{"compound": "rhombohedral TiBaO₃", "system": "Mg-on-Ba substitution (MgBa)", "method": "r2SCAN with HSE06 band edges", "remark": "the carriers may be the host's own; a charge may not be stable; the host's gap is unsure; the carriers probably lie mostly on the host's atoms", "(2+/0) level relative to the valence band maximum [eV]": 0.81, "(2+/0) level's depth below the conduction band minimum [eV]": 3.15}
{"compound": "oxygen interstitial near the heterointerface of an amorphous La₂O₃ film on amorphous SiO₂", "system": "2.0 Å into the amorphous SiO2 from interface 1, bonded to 1 La + 1 O + 1 Si at charge 0, bonded to 2 Si at charge -2", "method": "HSE06", "remark": "one site in one model; a metastable level; the defect moves or rebonds away from this site; not converged with the cell's size; its depth differs with its charge; this method missed its lab check", "Et − Ev (0/-1), a-La₂O₃ [eV]": 1.86, "E_CBM(a-La₂O₃) − ε(0/-1) [eV]": 2.87, "Et − Ev (0/-1), a-SiO₂ [eV]": 3.89, "E_CBM(a-SiO₂) − ε(0/-1) [eV]": 3.59}
{"compound": "threefold-coordinated Si with two Si and one O neighbours and a dangling bond, near the SiO₂/Si(001) interface (model 3)", "system": "0.7 Å into the Si from interface 2, total charge 0, reaction: Si-H + HF → Si-F + H2", "method": "RPBE + transition-state theory with a kT/h prefactor", "remark": "one path at one site in one model; an end point may not be fully relaxed; not checked against measurements", "log10 of the ZPE-corrected forward rate constant in s⁻¹ at 125 °C": -0.7, "log10 of the ZPE-corrected forward rate constant in s⁻¹ at 400 °C": 5.1}
{"compound": "a regular C-C bond near the interface of SiO2 on the polar faces of 4H-SiC (model 4)", "system": "1.1 Å into the 4H-SiC from interface 1, the Si face, (0001), of 4H-SiC against SiO2, total charge 0, reaction: C-C + H2S → C-SH + H-C", "method": "r2SCAN", "remark": "one path at one site in one model; an end point may not be fully relaxed; not checked against measurements", "energy of the initial state with respect to the neutral site plus free H₂S [eV]": 1.38}
{"compound": "MgO", "system": "complex of a Sc-on-Mg substitution and a Ga-on-Mg substitution (ScMg–GaMg), charge +1, spin 1/2, about C2v symmetry, nucleus: O with 1 Ga at 2.02 Å and 5 Mg at 2.11 to 2.15 Å, 2.02 Å from the atom with the most spin, mean of 2 alike", "method": "r2SCAN on HSE06 geometries", "remark": "this charge is never the stable one; in a test radical the isotropic part was over 25% off the all-electron value", "¹⁷O A_iso [MHz]": -86.7, "uniaxial hyperfine constant b of the oxygen-17 nucleus (A∥ = a + 2b) [MHz]": -8.34}
{"compound": "splitting of surface-bound BH₂N(C(CH₃)(NCH₃))(CH₃) into surface-bound BHN(C(CH₃)(NCH₃))(CH₃) and one hydrogen adatom on the (101̄1) face of ruthenium", "method": "harmonic transition-state theory on optB88-vdW//rev-vdW-DF2", "remark": "the same calculation in rev-vdW-DF2 missed its lab check on barriers; a lower, chelated state may have been missed", "log10 of the forward rate coefficient in s⁻¹ at 200 °C": 11.6, "log10 of the forward rate coefficient in s⁻¹ at 300 °C": 11.9, "log10 of the forward rate coefficient in s⁻¹ at 400 °C": 12.1}
{"compound": "Hf₀.₅Zr₀.₅O₂:(Sr,Ta) in the polar Pca2₁ phase, on 3.12% and 6.25% of cation sites respectively", "system": "zero external stress, single Zr₁₅Hf₁₄Ta₂SrO₆₄ SQS cell, concerted ferroelectric switching via tetragonal geometry", "method": "r2SCAN+rVV10", "remark": "this method missed its lab check; real films switch at far lower fields", "Ec (intrinsic, max. path slope, forward) [MV/cm]": 12.6, "intrinsic coercive field from the maximum slope of the switching path, backward [MV/cm]": 12.8}
{"compound": "GaSb (F-43m) with Sn replacing 3.12% of the Sb atoms (5.5×10²⁰ cm⁻³)", "system": "non-SOC calculation, ordered array of charge-neutral dopants, undoped r2SCAN+rVV10 cell parameters", "method": "r2SCAN", "remark": "not checked against measurements", "shift of the valence band maximum on doping, referenced to the host atomic cores [eV]": 0.093, "remaining spectral weight at the top of the valence band [%]": 97, "Sn share of the VB edge [%]": 3.7, "CBM shift upon doping, with host-core alignment [eV]": 0.071, "fraction of spectral weight preserved at the conduction band edge [%]": 99, "Sn character of the CBM [%]": 0.7}
{"compound": "Si₂N₂O", "system": "knocked-on silicon atom, sinoite structure, c < b < a, PKA bonded to 3 N and 1 O, 200-atom cell, 0 K, recoil along [0.4 -1 0.14], 32° from the nearest bond direction, impact parameter 0.5 Å to the Si atom 3.0 Å ahead, single trajectory at E_PKA = 56.3 eV", "method": "RPBE on r2SCAN geometries", "remark": "not checked against measurements", "E_stored (relaxed defect configuration) [eV]": 4.57}
{"compound": "amorphous In-Ga-Zn-O (In:Ga:Zn = 3:2:1)", "system": "In atom (bonded to 6 O; 3.74 Å from the defect) at interstitial H (charge +1; as a hydroxyl; nearest metals Ga at 2.4 Å, Zn at 2.4 Å, Zn at 2.6 Å, In at 2.6 Å and In at 2.7 Å)", "method": "LAK on r2SCAN geometries", "remark": "such values missed their lab check, which had only other elements; a learned potential made the glass", "¹¹⁵In quadrupolar coupling constant C_Q [MHz]": -169}
{"compound": "polar orthorhombic (Pca21) ZrO2 with La on 3.12% of the cation sites and V on 3.12% of the cation sites", "system": "stress-free, one quasi-random Zr30LaVO64 cell, uniform polarization reversal with the polar and spacer layers swapping roles", "method": "r2SCAN+rVV10", "remark": "not checked against measurements", "polarisation switching barrier [meV per formula unit]": 22.8, "E_reversed − E_initial (dopants fixed in place) [meV per formula unit]": -1.1, "Ps along c (ΔP/2) [μC/cm²]": 47.3}
{"compound": "a single Mn adatom on monolayer WS2", "method": "r2SCAN+rVV10", "remark": "this method missed its lab check on metal adatoms; functionals disagree on its spin", "Ead, free-atom reference (negative for exothermic adsorption) [eV]": -0.649}
{"compound": "otherwise H-passivated Si(001)-(2×1) surface", "system": "band of the antisymmetric B-H stretch of BH2 bonded to two Si (one mode per cell) at the reacting site after the step BH3(g) → BH2* + H* (at neighbouring atoms of two dimers in one row (bare Si and bare Si)), cell area 2.4 nm²", "method": "PBEsol", "remark": "the product may have lower forms", "harmonic frequency ω [1/cm]": 2574}
{"compound": "m-HfO₂(1̄11) fluorinated to 18.3 F atoms/nm²", "system": "recoil ejection of HfF from the surface, collective outward surface-normal recoil of 22.25 eV on HfF with its co-shared ligands, 4 Hf-O, 3 Hf-F and 1 F-Hf substrate bonds, Hf 2.72 Å below the highest atom, 1.31 nm² cell, 0 K, one trajectory, ejecta = kicked atoms and ligands that came along, less those that separated", "method": "r2SCAN molecular dynamics", "remark": "may be off, as the trajectory didn't conserve energy well", "restoring force acting on the outgoing fragment, t = 96.21 fs [eV/Å]": 7.36, "restoring force acting on the outgoing fragment, t = 115.67 fs [eV/Å]": 3.30, "restoring force acting on the outgoing fragment, t = 138.61 fs [eV/Å]": 3.47, "restoring force acting on the outgoing fragment, t = 165.76 fs [eV/Å]": -0.50, "restoring force acting on the outgoing fragment, t = 195.29 fs [eV/Å]": -2.62, "restoring force acting on the outgoing fragment, t = 220.39 fs [eV/Å]": 3.23}
{"compound": "defect-free freestanding 1H-WS₂ monolayer with one P atom on it", "system": "at its landing spot on the sheet", "method": "r2SCAN+rVV10", "remark": "within the noise", "guest harmonic frequency ω (mode 3 in descending order, sheet held stationary) [1/cm]": 79}
{"compound": "CoSi₂", "space_group": "Fm3̄m", "system": "interstitial P atom (Pᵢ), ground-state configuration, P kicks out Co and occupies its site, 1 Co + 8 Si neighbours, host Co off lattice sites, P supplied by PH₃ with H₂ evolved", "method": "RPBE on rescaled r2SCAN geometries", "remark": "not checked against measurements", "dissolution energy neglecting zero-point vibrations [eV]": 1.21, "solution energy E_sol with r²SCAN ZPE [eV]": 1.04}